cubic perovskite BaNpO3 | the Hubbard-I limit (on PBEsol, with multiplets scaled as the lanthanides' are) | f-ion oxidation state (Hubbard-I): 4 | energy to transfer an electron from the valence band to the f shell (Hubbard-I): 1.6 eV